When the gas-phase addition MoO2I2 + Si2H6 → MoO(SiH3O)(SiH3)I2 is calculated with PW6B95-D3(BJ)//ωB97X-D3(BJ) (remark: not checked against measurements), the enthalpy of activation at 298 K (singlet pathway, from separated reactants) is 111.4 kJ mol⁻¹.
We ran r2SCAN-D4//PBE0-D3(BJ) on the gas-phase reaction SiMe4 + H2S → SiMe3(SH) + CH4 (remark: not checked against measurements; the barrier from the reactants' complex may be much higher) and found that its HTS − ΣH(separated reactants) at 298 K, one step is 197.5 kJ mol⁻¹.
We ran CCSD(T)//PBE0-D3(BJ) on the gas-phase reaction AlCl2(OiPr) → AlHCl2 + Me2CO (remark: not checked against measurements; the saddle lies below the separated products) and found that its single-step enthalpy barrier at 298 K is 127.5 kJ mol⁻¹.
When the gas-phase reaction CF3CHCHC(CF3)O → CF2CCHC(CF3)O + HF is calculated with ωB97M-V//PBE0-D3(BJ) (remark: this method missed its lab check on main-group barriers), the single-step activation enthalpy at 298 K is 312.4 kJ mol⁻¹.
When the gas-phase reaction In(OEt)3 + H2O → In(OH)(OEt)2 + EtOH is calculated with ωB97M(2)//PBE0-D3(BJ) (remark: not checked against measurements; the saddle lies below the separated products; the reactants first form a complex; the barrier from the reactants' complex may be much higher), the HTS − ΣH(separated reactants) at 298 K, one step is -51.0 kJ mol⁻¹.
When the gas-phase reaction InH2(NiPr2) → InH3 + iPrN=CMe2 is calculated with ωB97M(2)//PBE0-D3(BJ) (remark: not checked against measurements), the single-step enthalpy barrier at 298 K is 122.0 kJ mol⁻¹.
We ran r2SCAN-D4//ωB97X-D3(BJ) on the gas-phase ligand exchange ZrF4 + Si2H6 → ZrHF3 + SiH3SiH2F (remark: not checked against measurements; the saddle lies below the separated products) and found that its enthalpy of activation at 298 K (singlet pathway, from separated reactants) is 88.8 kJ mol⁻¹.
We ran ωB97M(2)//PBE0-D3(BJ) on the gas-phase reaction Sc(N(CH3)2)3 → Sc(CH3NCH2)(N(CH3)2) + HN(CH3)2 (remark: the same calculation in ωB97M-V missed its lab check on main-group barriers; the saddle lies below the separated products) and found that its single-step activation enthalpy at 298 K is 156.0 kJ mol⁻¹.
We ran CCSD(T)//PBE0-D3(BJ) on the gas-phase reaction AlH2(NEt2) → AlH3 + EtN=CHMe (remark: not checked against measurements; the saddle lies below the separated products) and found that its single-step enthalpy barrier at 298 K is 142.2 kJ mol⁻¹.
We ran ωB97M-V//ωB97X-D3(BJ) on the addition reaction WOF4 + SiH4 → WH(SiH3O)F4 in the gas phase (remark: not checked against measurements) and found that its enthalpy of activation at 298 K (singlet pathway, from separated reactants) is 106.3 kJ mol⁻¹.
We ran PBE0-D3(BJ)//ωB97X-D3(BJ) on the gas-phase oxidative addition RhCl3 + HCl → RhHCl4 (remark: the same calculation in ωB97M-V missed its lab check on activation energies; a ground state's spin is unsure) and found that its 298 K activation enthalpy for the triplet channel measured from the separated-reactant asymptote is 78.0 kJ mol⁻¹.
When the gas-phase ligand exchange MoO2(acac)2 + Si2H6 → MoH(O)2(acac) + CH3C(O)CHC(CH3)OSiH2SiH3 (acac: acetylacetonate) is calculated with PW6B95-D3(BJ)//ωB97X-D3(BJ) (remark: not checked against measurements; part of the path wasn't followed, so the barrier may be higher), the enthalpy of activation at 298 K (singlet pathway, from separated reactants) is 120.1 kJ mol⁻¹.
When the gas-phase reaction SnCl3(NEt2) → SnHCl3 + EtN=CHMe is calculated with ωB97M(2)//PBE0-D3(BJ) (remark: not checked against measurements), the single-step enthalpy barrier at 298 K is 226.1 kJ mol⁻¹.
We ran r2SCAN-D4//PBE0-D3(BJ) on the gas-phase reaction Si(CH3)3(OC(CH3)(CHC(CH3)(O))) → Si(CH3)3(OH) + CH3C(O)CHCCH2 (remark: the same calculation in ωB97M-V missed its lab check on main-group barriers) and found that its single-step activation enthalpy at 298 K is 292.3 kJ mol⁻¹.
When the gas-phase reaction BCl3 + HN(CH3)2 → BCl2N(CH3)2 + HCl is calculated with PBE0-D3(BJ)//ωB97X-D3(BJ) (remark: the same calculation in ωB97M-V missed its lab check on activation energies), the enthalpy of activation at 298 K (singlet pathway, from separated reactants) is -15.6 kJ mol⁻¹.
We ran ωB97M(2)//PBE0-D3(BJ) on the gas-phase reaction GaCp + H2O → Ga(OH) + CpH (remark: not checked against measurements; the barrier from the reactants' complex may be much higher) and found that its HTS − ΣH(separated reactants) at 298 K, one step is 79.7 kJ mol⁻¹.